DFT results

Task: estimate the DFT-r2SCAN result for Zn/Ta co-substituted wurtzite GaN with cation-site fractions of 4.17% Zn and 2.08% Ta (zero stress, single Ga$_{45}$Zn$_2$TaN$_{48}$ SQS, homogeneous polarization switching via the nonpolar h-BN-like phase) (remark: not checked against measurements).
Answer: polarization switching barrier 449.3 meV per formula unit, ΔE between final and initial polarization states, E$_{final}$ − E$_{initial}$, with dopants kept on their original sites 0.7 meV per formula unit and half the switched polarization along c 132.4 μC cm⁻²

Q: What does HSE06 on r²SCAN geometries give for a metal with a share of the trapped electrons at interstitial H (charge -1; with two electrons trapped on metals) in non-crystalline In-Zn oxide of metal composition In:Zn = 1:3 (remark: such values missed their lab check, which had only other elements; a learned potential made the glass; most sites may ionize in a larger cell; some sites include a lasting rearrangement of the glass; most sites are probably less stable than at charge +1)?
A: The mean absolute nuclear quadrupole coupling constant C_Q of indium-115 across 14 sites where that atom is indium is 236 MHz, the lower end of the range of ¹¹⁵In C_Q magnitudes at 14 indium sites is 126 MHz, the magnitude of the ¹¹⁵In NQCC C_Q, highest of 14 In-occupied sites is 419 MHz, the 1σ spread in the magnitude of C_Q(¹¹⁵In) across 14 In sites is 90 MHz, the unsigned ¹¹⁵In QCC (C_Q), avg. of the 4 sites with In–O CN of 3 is 329 MHz and the unsigned ¹¹⁵In QCC (C_Q), avg. of the 8 sites with In–O CN of 4 is 209 MHz.

Task: estimate the r²SCAN+rVV10 result for the reaction MoO2Cl2 → MoOCl2* + O* (dissociative adsorption) on clean tungsten (110) surface (1.13 nm² surface cell) (remark: a structure isn't fully relaxed; the saddle covers only a later part of the step).
Answer: q$_B$(reacting Mo, TS) 0.97 e and q$_B$(reacting O, TS) -1.17 e

Task: estimate the transition-state theory on ωB97M-V//r²SCAN+rVV10 result for tricarbonyl(trimethylenemethane)ruthenium adsorbed on a full inhibitor layer of (tert-butyl)(dimethylamino)dimethylsilane (bound by SiMe2(tBu)(NMe2) + H* → SiC6H15* + C2H7N; 2.1 per nm²), less one molecule per cell, on amorphous SiO$_2$ with 4.1 OH/nm² (supercell area 1.45 nm², p$_{gas}$ = 10 Pa) (remark: not checked against measurements; one patch of a glass that a learned potential made; the slab has a lower form; with estimated vibrations).
Answer: base-10 logarithm of the equilibrium fractional coverage of the intact adsorbate at 250 °C, without reactions -7.3

Task: estimate the a collision-limit estimate on CCSD(T)//PBE0-D3(BJ) result for the gas-phase reaction Cu(hfac)(thf) → Cu(hfac) + THF (hfac: hexafluoroacetylacetonato, thf: tetrahydrofuran) (remark: not checked against measurements).
Answer: log₁₀ of the upper-bound high-pressure-limit rate coefficient in s⁻¹ at 200 °C 5.2, log₁₀ of the upper-bound high-pressure-limit rate coefficient in s⁻¹ at 300 °C 7.5 and log₁₀ of the upper-bound high-pressure-limit rate coefficient in s⁻¹ at 400 °C 9.1

Q: What does DFT-r2SCAN give for Ge (Fd-3m) (under a constant hydrostatic pressure of 8 GPa, in shear on (111) along [11-2], other stresses relaxed, stress and strain counted from the hydrostatic state)?
A: The length of the most stretched Ge–Ge bond at 0% shear strain is 2.387 Å, the length of the most stretched Ge–Ge bond at 1.4% shear strain is 2.389 Å, the length of the most stretched Ge–Ge bond at 3.5% shear strain is 2.393 Å, the length of the most stretched Ge–Ge bond at 7% shear strain is 2.400 Å, the length of the most stretched Ge–Ge bond at 10.5% shear strain is 2.405 Å and the length of the most stretched Ge–Ge bond at 14% shear strain is 2.410 Å.

Q: What does DFT-HSE06 give for a P substitutional on N (PN) in β-Si$_3$N$_4$ (P6$_3$/m) (charge-state-specific ground-state geometry) (remark: not checked against measurements)?
A: The relaxation volume in charge state 0 is 11.0 Å³, the strain derivative of the formation energy in charge state 0 under tensile biaxial strain in the (001) plane is -247 meV/%, the strain sensitivity of the defect formation energy under [100] uniaxial tensile stress, signed minimum over orientations (q = 0) is -190 meV/% and the strain derivative of the defect formation energy for uniaxial stress along [100] (tensile strain positive), charge state 0, maximum over defect orientations is 69 meV/%.

Task: estimate the ωB97X-D3(BJ) result for gaseous Bi(SH)2⁺ (singlet, cation of: bis(sulfanyl)bismuth).
Answer: Bi Hirshfeld charge 0.77 e and Hirshfeld charge per sulfanyl ligand 0.11 e

Q: What does r²SCAN-D4//ωB97X-D3(BJ) give for the gas-phase dissociative electron attachment e⁻ + YCl3(OMe2) → YCl2(OMe2) + Cl⁻ (remark: not checked against measurements)?
A: The reaction threshold energy from thermochemistry at 0 K is 2.02 eV.

Task: estimate the DD-r²SCAN result for a vacancy on the Ga sublattice (VGa) in monoclinic Ga$_2$O$_3$ (Ga site in a shell of 4 O, mean radius 1.84 Å, charge states -2 and -3 with net moments of 1 μB and 0 μB respectively, the -3 state being metastable) (remark: one charge is never the lowest (negative U); an unsure charge correction; such barriers missed their lab check, and real ones can be far lower).
Answer: classical electron capture barrier at charge -2 from the configuration coordinate diagram 0.17 eV and ΔE$_b$ for e⁻ capture (Marcus), initial charge state -2 0.17 eV

Task: estimate the HSE06 on r²SCAN+rVV10 geometries result for (Zn, Ti)-codoped AlN in the rocksalt structure (12.5% and 12.5% of cation sites, respectively) (zero pressure, one Al$_{36}$Zn$_6$Ti$_6$N$_{48}$ SQS) (remark: the same calculation in r2SCAN+rVV10 missed its lab check).
Answer: ΔE vs. wurtzite (B4) 250.8 meV per formula unit

Q: What does rev-vdW-DF2 give for the CCHCCHCHCHCO* fragmentation step giving CHCHCHCCHC* + CO* on an Rh(111) slab?
A: The C–C distance at the transition state (breaking bond) is 1.81 Å, the TS imaginary mode frequency with a frozen slab (absolute value) is 416 cm⁻¹, the net Bader charge of the adsorbate at the transition state is -0.75 e and the zero-point energy correction to the forward activation energy is -0.09 eV.

Task: estimate the ωB97M-V//ωB97X-D3(BJ) result for the gas-phase dissociative ionization e⁻ + Ti(NH2)2(NMe2)2 → Ti(NH2)(NMe2)2 + NH2⁺ + 2 e⁻ (remark: not checked against measurements).
Answer: reaction threshold energy from thermochemistry at 0 K 14.77 eV

Task: estimate the DFT-r2SCAN result for the fluorine-on-oxygen substitutional defect in InGaZnO$_4$ (amorphous, 270 K/ps cooling) (original local environment of the O site: 1 Ga at 1.87 Å, 2 Zn at 2.03 and 2.05 Å, 1 In at 2.26 Å) (remark: a learned potential made the glass; not checked against measurements; one site in one model; includes a lasting rearrangement of the glass).
Answer: incorporation energy of ½F$_2$ into the O vacancy (initial charge 0, final charge +1, Fermi energy at the CBM, negative if exothermic) -5.02 eV and incorporation energy of ½F$_2$ into the O vacancy (initial charge +2, final charge +1, Fermi energy at the CBM, negative if exothermic) -4.00 eV

Q: What does DFT-HSE06 give for an O vacancy near the interface in HfO$_2$/SiO$_2$/Si(110) (3.5 Å into the amorphous HfO2 from interface 2, the first interface of SiO2 with HfO2, at a site bonded to 3 Hf, Fermi level at the VBM of Si, against O2 molecules) (remark: one site in one model; the defect moves or rebonds away from this site; a lower structure may be missing; not checked against measurements)?
A: The ΔE$_f$, charge state +2 is 3.08 eV.

Q: What does DFT-PBEsol give for the polar Pca2₁ phase of Hf$_{0.5}$Zr$_{0.5}$O$_2$ with 3.12 cat.% Ca and compensating vacancies on 1.56% of O sites ((001)-oriented film, ε = +3% (biaxial), one Zr$_{16}$Hf$_{15}$CaO$_{63}$ special quasirandom structure, monodomain, x1 along the long cell axis, x3 along P referenced to fluorite) (remark: not checked against measurements)?
A: The effective piezoelectric coefficient d$_{33}$,f of a clamped film along the film normal is -7.95 pm/V.

Q: What does HSE06+rVV10 on r²SCAN+rVV10 geometries give for one Ni atom on unsupported 1T-PtSe$_2$ monolayer with one missing Pt atom (remark: not checked against measurements; a trap on the path costs more to leave; from below, a trap on the path costs more to leave)?
A: The through-layer migration barrier for an atom landing on the upper face, relative to its landing site is 0.75 eV and the E$_a$ for penetration of the sheet from below, from the landing site is 1.01 eV.

Task: estimate the rev-vdW-DF2 result for Cl/MoSi$_2$(10-11) (atomic adlayer, Si-terminated hexagonal-phase substrate) (surface cell area 1.07 nm²) (remark: not checked against measurements; the surface itself rearranges).
Answer: mean reaction energy per adsorbate for forming the adlayer from Cl$_2$(g), at 5.6 nm⁻² -1.97 eV, mean reaction energy per adsorbate for forming the adlayer from Cl$_2$(g), at 7.5 nm⁻² -1.91 eV and mean reaction energy per adsorbate for forming the adlayer from Cl$_2$(g), at 9.4 nm⁻² -1.77 eV

Q: What does DFT-PBEsol give for Ta4 cluster on Ru(0001) (unreacted adsorbed state) (remark: the same calculation in r2SCAN+rVV10 missed its lab check)?
A: The energy of the heaped or upright form less the flat-lying form is 1.78 eV.

Q: What does DFT-r2SCAN give for an N vacancy close to the Si$_3$N$_4$/Al$_{0.25}$Ga$_{0.75}$N interface for the two polar orientations of Al$_{0.25}$Ga$_{0.75}$N (3.7 Å inside the a-Si$_3$N$_4$ layer, measured from interface 2 with the N-face (000-1) of Al$_{0.25}$Ga$_{0.75}$N, site bonded to 3 Si atoms, with the Fermi level at the Al$_{0.25}$Ga$_{0.75}$N VBM and the N$_2$ molecule as the chemical-potential reference) (remark: one site in one model; includes a wider rearrangement of the stack; the defect moves or rebonds away from this site; not converged with the cell's size; not checked against measurements)?
A: The ΔE$_f$, charge state +3 is -1.39 eV.

Q: What does rev-vdW-DF2 give for the elementary step SiClF$_3$* → SiF$_3$* + Cl* on the Si-terminated (011) surface of IrSi (axes b < a < c)?
A: The d$_{TS}$(Si-Cl), breaking bond is 2.17 Å, the TS imaginary mode frequency with a frozen slab (absolute value) is 110 cm⁻¹, the net Bader charge of the adsorbate at the transition state is -0.27 e and the zero-point energy correction to the forward activation energy is -0.03 eV.

Q: What does DFT-r2SCAN give for the polar Pca2₁ phase of HfO$_2$ with 6.25 cat.% Sc and compensating vacancies on 1.56% of O sites ((111)-oriented film, ε = +3% (biaxial), one Hf$_{30}$Sc$_2$O$_{63}$ special quasirandom structure, monodomain, x1 along the long cell axis, x3 along P referenced to fluorite) (remark: not checked against measurements)?
A: The piezoelectric constant e$_{31}$ is -6.45 C m⁻², the piezoelectric constant e$_{32}$ is -3.57 C m⁻², the piezoelectric constant e$_{15}$ is -0.86 C m⁻² and the piezoelectric constant e$_{24}$ is 0.54 C m⁻².

Task: estimate the HSE06 (partly with r²SCAN force constants) + T-matrix and Boltzmann transport result for Hf on Ge's site in zinc-blende GeSi (F-43m) (ordered model, neutral, Hf relaxed off the site, 1e20 defects/cm³) (remark: the same calculation in r2SCAN missed its lab check; from a small supercell, whose images affect the defect strongly; the real, disordered material conducts heat much less well).
Answer: lattice thermal conductivity suppression (1 − κ$_L$/κ$_L$,0) at 300 K 78 % and additional thermal resistivity at 300 K 26 m K/kW

Q: What does PBEsol on HSE06 geometries give for a vacancy of Zr in monoclinic ZrO2 (P21/c) (charge -3, spin 1/2, about C1 symmetry, nucleus: O with 2 Zr at 2.06 to 2.12 Å and 1 O at 2.20 Å, with the most spin) (remark: this charge is never the stable one)?
A: The ¹⁷O hyperfine coupling (A$_{xx}$ + A$_{yy}$ + A$_{zz}$)/3 is -24.0 MHz, the axial component of the ¹⁷O hyperfine tensor, (A∥ − A$_{iso}$)/2 is -99.8 MHz, the ¹⁷O nuclear quadrupole coupling e²Qq/h is -10.1 MHz and the spin density integrated over the atom's Voronoi cell is 0.662 electrons.

Task: estimate the HSE06 ΔSCF on r²SCAN+rVV10 geometries result for a surface O atom (bonded to 5 Mg, and to C of the adsorbate; 0.3 Å above the adsorbate-free surface's top heavy atom) beside intact adsorbed HCOOH on bare MgO(100) (coverage 0.71 per nm²) (remark: at best metastable, as a reacted form is lower).
Answer: O 1s core-electron binding energy (CEBE) from the adsorbate-free substrate's vacuum level on a scale anchored to one measured line 535.61 eV and O 1s BE shift from the substrate signal 1.91 eV

Task: estimate the ωB97M-V/C-PCM//B3LYP-D4 result for Si–Si bond rupture in aqueous medium with NH$_3$ as the etching species (silicon represented by the cluster Si(OH)$_3$–SiH$_3$) (3 additional explicit water molecules, 1 M etchant, associative mechanism) (remark: this method missed its lab check).
Answer: G(reactant complex) − G(separated reactants) at 25 °C 7.6 kJ/mol, ΔG$_{TS1}$ relative to the sum of the isolated reactants (Si–N bond making, T = 25 °C) 50.3 kJ/mol, Gibbs energy change from the separated reactants to the first intermediate (adduct) at 25 °C 47.1 kJ/mol, relative Gibbs energy of TS2 (Si-Si cleavage, 25 °C, separated reactants = 0) 96.7 kJ/mol, ΔG(separated reactants → Int2) at 25 °C, with the bond cleaved and a new substituent on the central atom 79.5 kJ/mol and Gibbs free energy of TS3 (H transfer) relative to the separated reactants at 25 °C 83.7 kJ/mol

Task: estimate the r²SCAN ΔSCF on r²SCAN+rVV10 geometries result for a C atom (in C4CrO4; bonded to O and Cr, and to Ir of the surface) of reacted Cr(CO)6 (split into C4CrO4 (on Ir) and 2 × CO (on Ir)) on bare Ir(111) slab (surface coverage 0.98 nm⁻²) (remark: not checked against measurements; other products may be lower).
Answer: C 1s BE shift (adsorbate-free surface WF added, ref. C bound to O and Cr in Cr(CO)$_6$ gas) -2.69 eV, initial-state part of the C 1s shift (relative to C bonded to O and Cr in gaseous Cr(CO)6, after adding the adsorbate-free surface's work function) 0.16 eV and final-state (screening) part of the C 1s shift (relative to C bonded to O and Cr in gaseous Cr(CO)6, after adding the adsorbate-free surface's work function) -2.85 eV

Q: What does HSE06 (partly with r²SCAN force constants) + 3- and 4-phonon and isotope scattering give for wurtzite ZnO (P63mc) (remark: not checked against measurements)?
A: The mode-averaged phonon scattering rate at 300 K for a frequency of 1.5 THz is 11 ns⁻¹, the mode-averaged phonon scattering rate at 300 K for a frequency of 2 THz is 18 ns⁻¹, the mode-averaged phonon scattering rate at 300 K for a frequency of 3 THz is 66 ns⁻¹ and the mode-averaged phonon scattering rate at 300 K for a frequency of 4 THz is 130 ns⁻¹.

Q: What does HSE06 + Boltzmann transport with a constant mean free path give for YAl (Pm-3m) (crystal structure from r2SCAN) (remark: the same calculation in r2SCAN missed its lab check)?
A: The ordinary R$_H$ (295 K, B → 0) is -4.35 ×10⁻¹⁰ m³/C.

Task: estimate the DFT-HSE06 result for an interstitial As atom (As$_{\mathrm{i}}$) in diamond cubic Si (charge 0, spin 1/2, about Cs symmetry, nucleus: Si with 4 Si at 2.32 to 2.36 Å, 4.72 Å from the atom with the most spin, mean of 2 alike) (remark: the isotropic part lacks core polarization).
Answer: ²⁹Si A-tensor principal component of least magnitude -40.9 MHz, median-magnitude eigenvalue of A(²⁹Si) -41.6 MHz and silicon-29 hyperfine interaction along the principal axis of strongest coupling -54.4 MHz

Q: What does scalar-relativistic ωB97M-V give for the carbon–germanium neutral-atom pair in isolation (head-on approach along the lowest potential curve found, at the stated c.m. energy) (remark: not checked against measurements)?
A: The r$_{min}$ at 1 eV is 1.372 Å, the r$_{min}$ at 3 eV is 1.306 Å, the r$_{min}$ at 10 eV is 1.173 Å, the r$_{min}$ at 30 eV is 0.989 Å, the r$_{min}$ at 100 eV is 0.747 Å and the r$_{min}$ at 300 eV is 0.546 Å.

Task: estimate the r²SCAN+rVV10 result for a coherent epitaxial Fe layer on the clean TiN(111) surface with Ti as the outermost substrate layer.
Answer: minimum principal in-plane strain of the film relative to its bulk bcc (110) plane (tension positive) 4.6 %, first principal misfit strain (the higher of the two), film vs own bcc (110), positive for stretching 28.1 % and misfit strain ε$_m$, fcc (111) reference at equal volume per atom (tensile positive) 17.4 %